Within DFT-LDA, the (100) surface of dizirconium silicide in I4/mcm (6.6 Å thick film) (remark: doubtful: it includes the strain energy of another functional's geometry) is found to have a surface energy of 2.7 J m-2.